According to PBE, Ge₂InSb₃Te₄Se₄ in Cm (remark: doubtful: it includes the strain energy of another functional's geometry) has an E_f of -0.08 eV/atom.